Simulation summary

PBEsol + Landauer transport run on Mo at the (10-13)[1-210] symmetric tilt grain boundary in hcp Ru, substitutional at Ru site, 4.5 solute atoms/nm² (remark: the same calculation in r2SCAN missed its lab check on pure metals' clean boundaries; may not be converged) finished: segregation-induced change in GB specific resistance = 0.076 fΩ m², resistance–area product (RA) = 0.396 fΩ m², average probability of electron reflection = 40.9 %, Landauer conductance per unit area = 1.033 ×10¹⁵ S/m²
PBEsol + Landauer transport run on interstitial O atom at the asymmetrical (3 -4 0)/(2 -11 10) boundary of a Σ75 (52.2°) bicrystal of CsCl-type RuAl, stability rank 2 (of 127 sites, from the most stable down) by ML interatomic potential, 0.75 solute atoms per nm² of area (remark: the same calculation in r2SCAN missed its lab check on pure metals' clean boundaries; it moved off that site as it relaxed) finished: segregation-induced change in GB specific resistance = 0.079 fΩ m², resistance–area product (RA) = 1.36 fΩ m², electron reflection coefficient R (mean), (3 -4 0) side incidence = 64.9 %, electron reflection coefficient R (mean), (2 -11 10) side incidence = 65.0 %, Landauer conductance per unit area = 0.4782 ×10¹⁵ S/m²
r2SCAN + Landauer transport run on O at the symmetric Σ5 (310)[001] tilt GB in Mo (bcc), at interstitial sites, 1.27 atoms nm⁻² of solute (remark: this method missed its lab check on pure metals' clean boundaries; may not be converged) finished: segregation-induced change in GB specific resistance = 0.114 fΩ m², resistance–area product (RA) = 0.780 fΩ m², average probability of electron reflection = 48.9 %, Landauer conductance per unit area = 0.6269 ×10¹⁵ S/m²
PBEsol + Landauer transport run on high-Σ asymmetric grain boundary in fcc Cu (Σ75, 52.2°, planes (3 -4 0)/(2 -11 10)) with interstitial C, stability rank 37 (of 70 sites, from the most stable down) by ML interatomic potential, 1.04 solute atoms per nm² of area (remark: the same calculation in r2SCAN missed its lab check on pure metals' clean boundaries; may depend on the cell's size) finished: segregation-induced change in GB specific resistance = 0.080 fΩ m², resistance–area product (RA) = 0.275 fΩ m², average probability of electron reflection = 24.3 %, Landauer conductance per unit area = 0.8848 ×10¹⁵ S/m²